DFT results

cristobalite-like germanium(IV) selenide [I4̄2d, no. 122], oxygen on the selenium site by DD-RSH-CAM -> distance from the O atom to its nearest neighbour, Ge (charge 0) 1.77 Å, displacement of the O atom from the lattice site (charge 0) 0.80 Å, distance from the O atom to its nearest neighbour, Ge (charge -2) 1.76 Å, displacement of the O atom from the lattice site (charge -2) 0.76 Å
diamond-cubic germanium, oxygen on a lattice site by DD-RSH-CAM -> distance from the O atom to its nearest neighbour, Ge (charge 0) 1.86 Å, displacement of the O atom from the lattice site (charge 0) 0.67 Å, distance from the O atom to its nearest neighbour, Ge (charge -1) 1.82 Å, displacement of the O atom from the lattice site (charge -1) 1.01 Å, distance from the O atom to its nearest neighbour, Ge (charge -2) 1.80 Å, displacement of the O atom from the lattice site (charge -2) 1.35 Å